Simulation summary

a bilayer of α-In2Se3-type In2S3 (fourfold side down) on α-In2Se3-type In2S3 (fourfold side up) midway between AcBbA BcCaB and AcBbA CaAbC stacking, under a vertical pressure of 4 GPa, sites lettered from the bottom, anions in capitals by optB86b-vdW (remark: not checked against measurements; a layer's own planes slip at some shifts, so it may keep its form only by symmetry) → energy (enthalpy) relative to AcBbA BcCaB stacking 62.23 meV per unit cell, distance from the top atomic plane of the lower layer to the bottom atomic plane of the upper layer 2.640 angstrom